DFT results

We ran RPBE//rev-vdW-DF2 on the elementary step Mo(C6H6)(CO)3(ads) → Mo(cyclo[CCHCHCHCHCH])(CO)3(ads) + H(ads) on Mo(110) precovered with 1.7 C6H6 nm⁻² (1.75 nm² cell) (remark: the barrier may be too high, as the path starts above the reactants' lowest state; the clean surface's value is doubtful; it binds differently on the clean surface) and found that its TS energy shift, covered minus clean surface, gas-referenced is 1.65 eV.

We ran rev-vdW-DF2 on the breakup of surface-bound Rh(CH2CHCH2)(CO)2 into adsorbed Rh(CO)2 and CH2CHCH2 fragments on the (211) face of rhodium already carrying 7.5 CO per square nanometer (1.07 nm² cell) (remark: this method missed its lab check on clean surfaces' barriers; the layer rearranges into a higher form than its reference, and a lower one may exist; it binds differently on the clean surface; the clean surface's value is doubtful) and found that its TS energy shift, covered minus clean surface, gas-referenced is 2.36 eV.

When the reaction Al(CH3)2Cl* → Al(CH3)2* + Cl* on Al-terminated Al3Ta(110) precovered with 8.6 Cl per nm² (1.4 nm² cell) is calculated with r2SCAN+rVV10//rev-vdW-DF2 (remark: the same calculation in rev-vdW-DF2 missed its lab check on clean surfaces' barriers; the layer has a lower arrangement that the search missed; the surface itself rearranges; the layer rearranges into a higher form than its reference, and a lower one may exist; may include a further rebuilding of the surface; the clean surface was searched harder than the layer; the clean surface's value is doubtful), the TS energy shift, covered minus clean surface, gas-referenced is 2.81 eV.

We ran optB88-vdW//rev-vdW-DF2 on the reaction HCOOH* → COOH* + H* on Ir(111) precovered with 1.9 acac per nm² (1.61 nm² cell, acac: acetylacetonate) (remark: the same calculation in rev-vdW-DF2 missed its lab check on clean surfaces' barriers; the clean surface's cell may differ in width) and found that its TS energy shift, covered minus clean surface, gas-referenced is -0.21 eV.

We ran RPBE//rev-vdW-DF2 on Si3H8(ads) → SiH3SiH2(ads) + SiH3(ads) on Si-terminated MoSi2(112) (tetragonal phase) precovered with 1.8×10¹⁴ C6H6 per cm² (1.65 nm² cell) (remark: only an estimate, as no saddle converged; the clean surface's cell may differ in width) and found that its TS energy shift, covered minus clean surface, gas-referenced is 0.22 eV.

When Si3H8* → SiH3SiH2SiH2* + H* on Ru/Si-terminated RuSi(110) (CsCl-type) with 14.4 Si per nm² already adsorbed (0.97 nm² cell) is calculated with rev-vdW-DF2 (remark: this method missed its lab check on clean surfaces' barriers; the clean surface was searched harder than the layer; it binds differently on the clean surface), the TS energy shift, covered minus clean surface, gas-referenced is 3.30 eV.

When the reaction RuCl2(CO)3* → RuCl2(CO)2* + CO* on Al-terminated RuAl(100) precovered with 13.0 H per nm² (1.07 nm² cell) is calculated with rev-vdW-DF2 (remark: this method missed its lab check on clean surfaces' barriers; the barrier may be too high, as the path starts above the reactants' lowest state; the layer rearranges into a higher form than its reference, and a lower one may exist; the clean surface's value is doubtful), the TS energy shift, covered minus clean surface, gas-referenced is -0.34 eV.

We ran optB88-vdW//rev-vdW-DF2 on the reaction Ru(cymene)(tmm)* + O* → Ru(cyclo[C(CH(CH3)2)CHCHC(CH2)CHCH])(tmm)* + OH* on Ru(0001) precovered with 7.5 O per nm² (1.59 nm² cell, cymene: p-cymene, tmm: trimethylenemethane) (remark: the same calculation in rev-vdW-DF2 missed its lab check on clean surfaces' barriers; the clean surface's cell may differ in width) and found that its TS energy shift, covered minus clean surface, gas-referenced is 0.80 eV.